Computed values

With PBE+D3(BJ), we obtain for a two-dimensional structure of epsilon-InSe in No. 187 (1 layer) a cleavage energy of 0.3 J/m².

Calculations on a two-dimensional structure of TaSnTe4 in No. 10 (1 layer) with PBE+D3(BJ) yield a cleavage energy of 0.5 J/m².

Calculations on a two-dimensional structure of SnSSe in No. 8 (2 layers) with PBE+D3(BJ) yield a cleavage energy of 0.3 J/m².

Calculations on a sheet of HfTaSe4 in C2/m (1 layer) with PBE+D3(BJ) yield a cleavage energy of 0.5 J/m².